First-principles data

r2SCAN on HSE06 geometries gives an oxygen–yttrium divacancy in cubic yttrium sesquioxide (charge 0, spin 1/2, on the Y site with 6 O at a mean 2.28 Å, about C1 symmetry, nucleus: Y with 6 O at 2.21 to 2.36 Å, 2.34 Å from the atom with the most spin) (remark: this charge is never the stable one; the isotropic part lacks core polarization) a ⁸⁹Y isotropic hyperfine coupling constant of 6.85 MHz and an A_dip(⁸⁹Y) (A∥ = A_iso + 2A_dip) of 0.18 MHz.